DFT results

DFT-PBE run on ordered MoS1.25Te0.25Se0.5 (No. 6) (remark: doubtful: it includes the strain energy of another functional's geometry) finished: ΔH_mix relative to Mo4S5Se3 (Pm) and Mo4S5Te3 (Pm) = 1.555 meV per atom